According to r2SCAN+rVV10//rev-vdW-DF2, the dissociation Si3H8* → SiH3SiH2SiH2* + H* on the mixed Ni/Si-terminated NiSi(111) surface precovered with 1.9 dmap per nm² (1.54 nm² cell, dmap: 1-dimethylamino-2-propoxide) (remark: the same calculation in rev-vdW-DF2 missed its lab check on clean surfaces' barriers; the layer rearranges into a lower form than its reference; the layer has a lower arrangement that the search missed; getting through the layer probably has a higher barrier; no saddle, as the path falls straight to the products; the top lies below the separated reactants or products) has an energy of the proposed path's top above the separately adsorbed products of 1.24 eV. According to RPBE//rev-vdW-DF2, Cl–H bond cleavage in HCl* on Si-terminated NbSi2(10-12) precovered to 13.7 O per nm² (supercell area of 1.53 nm²) (remark: the surface itself rearranges; the layer rearranges into a lower form than its reference; the layer has a lower arrangement that the search missed; counts from the reactant's rearranged layer; the top may be too high, as its layer is in a higher form than the reactant's; may include a further rebuilding of the surface; a lower path, on which other bonds change too, may exist; no saddle, as the path falls straight to the products) has an energy of the proposed path's top above the separately adsorbed products of 2.29 eV. According to rev-vdW-DF2, O3(a) → O2(a) + O(a) on the Ir(211) surface with a preadsorbed oxygen density of 9.1 atoms/nm² (supercell area of 1.09 nm²) (remark: this method missed its lab check on clean surfaces' barriers; the layer rearranges into a higher form than its reference, and a lower one may exist; the layer has a lower arrangement that the search missed; the search may have missed a lower arrangement of the layer; no saddle, as the path falls straight to the products) has an energy of the proposed path's top above the separately adsorbed products of 2.60 eV. According to rev-vdW-DF2, the reaction Si2H6* → 2 SiH3* on Si-terminated CoSi2(111) precovered with 2.7 Me-amd per nm² (1.49 nm² cell, Me-amd: N,N'-dimethylacetamidinate) (remark: this method missed its lab check on clean surfaces' barriers; the layer has a lower arrangement that the search missed; the layer rearranges into a lower form than its reference; no saddle, and the path may rise further) has an energy of the proposed path's top above the separately adsorbed products of 2.64 eV.